Computed values

Within ωB97X-D3(BJ), the protolytic elimination of CH4 from Ga(CH3O)(CH3)2 + CH3OH to form Ga(CH3O)2(CH3) in the gas phase is found to have an internuclear separation of the reacting Ga–C bond in the first reactant of 1.95 Å, a MBO of the reacting Ga–C bond in reactant 1 of 1.07, a first reactant's Hirshfeld charge on gallium of 0.56 e, a second reactant's reacting H–O bond length of 0.96 Å and a Mayer bond order of the second reactant's reacting hydrogen–oxygen bond of 0.98.
Within ωB97X-D3(BJ), gas-phase ligand exchange between GaH2(C2H5) and BH3 to form GaH3 and BH2CH2CH3 is found to have an internuclear separation of the reacting Ga–C bond in the first reactant of 1.97 Å, a MBO of the reacting Ga–C bond in reactant 1 of 1.01, a first reactant's Hirshfeld charge on gallium of 0.42 e, a second reactant's reacting B–H bond length of 1.20 Å, a Mayer bond order of the second reactant's reacting boron–hydrogen bond of 0.98 and a Hirshfeld atomic charge q(B) in the second reactant of 0.18 e.